We ran r2SCAN+rVV10 on a shorted capacitor of polar (Pca21) Hf0.5Zr0.5O2 (001) between N-ended TiN(111) electrodes (10 cation planes thick, ordered alloy, rock-salt TiN strained to fit the film, abrupt single-domain model, polarization counted from cubic fluorite, at the interface that the polarization points toward) (remark: not checked against measurements; an electrode reconstructed; the film reconstructed here) and found that its areal density of contacts from the film's O to the electrode's Ti is 1.3 per nm², its shortest length of contacts from the film's O to the electrode's Ti is 1.99 Å, its mean length of contacts from the film's O to the electrode's Ti is 1.99 Å, its areal density of contacts from the film's Hf to the electrode's N is 6.3 per nm², its shortest length of contacts from the film's Hf to the electrode's N is 2.27 Å and its mean length of contacts from the film's Hf to the electrode's N is 2.57 Å.